First-principles data

Crystal  Space group  Case  Method  Remark  Result
a Si dangling bond (backed by three Si) near the interface of SiO2 on Si(001) (model 3)  -  0.8 Å into the Si from interface 2, total charge 0, reaction: Si• + HF → Si-F + H  r2SCAN+rVV10  one path at one site in one model; the released atom ends up bonded, not free; not checked against measurements  formation energy of the initial state from the neutral dangling bond and gas-phase HF -0.28 eV; apparent reaction barrier measured from the isolated neutral dangling bond and gaseous HF 0.77 eV
H_i near the a-SiO₂/1L-MoS₂ interface  -  5.1 Å from interface 2 in a-SiO₂, bonded to 1 O for q = +1 and to 1 Si for q = -1  HSE06+D3(BJ)  one site in one model; this method missed its lab check  Fermi-contact term A_iso for H-1, atom of highest spin density, q = 0 1461.0 MHz
diamond cubic Si  Fd-3m  Se on Si's site next to interstitial F, net spin 0 μB at charge +1 and 1 μB at charge 0  HISS  it has rearranged away from the named sites; this method missed its lab check  ε(+/0) − E_v 1.37 eV; E_c − ε(+/0) 0.05 eV
HZO  P1̄, triclinic  Hf-site Ag, alloy with an ordered atomic arrangement  hybrid DFT (HSE06)  -  highest stable charge state 1 e; lowest stable charge state q -3 e